Calculated properties

Calculations on a surface N atom (bonded to 3 Si, and to C of the adsorbate; 1.4 Å below the adsorbate-free surface's top heavy atom) beside intact adsorbed butanal on NH₂/NH-terminated a-Si₃N₄ (4.3 NH₂ nm⁻², 4.3 NH nm⁻²) (coverage 0.86 per nm²) with r2SCAN ΔSCF on r2SCAN+rVV10 geometries (remark: its lab check passed, but had no case like this; one small patch, and a learned potential made the glass; the surface is metastable, as it has a lower form; at best metastable, as a reacted form is lower) yield a core-level N 1s binding energy (from the vacuum level of the adsorbate-free surface, calibrated to one measured line) of 402.66 eV, a core-level N 1s binding-energy shift (relative to the substrate's own line) of 1.64 eV, an initial-state part of the N 1s shift (relative to the substrate's own line) of 1.83 eV and a final-state (screening) part of the N 1s shift (relative to the substrate's own line) of -0.19 eV.
With r2SCAN ΔSCF on r2SCAN+rVV10 geometries, we obtain for an N atom (in C3H9NSi; bonded to 2 C and Si; accepting an H bond from O) of the adsorbed product of the step O-SiMe2(NMe2)* + H → O-SiMe(NMe2)* + CH4 (earlier: SiMe2(NMe2)2 binds at O-H and loses NMe2 as HNMe2) on α-cristobalite SiO2(101) with 4.9 single silanols per nm² (coverage 0.61 per nm²) (remark: its lab check passed, but had no case like this; the product may have lower forms) a core-level N 1s binding energy (from the vacuum level of the adsorbate-free surface, calibrated to one measured line) of 404.56 eV.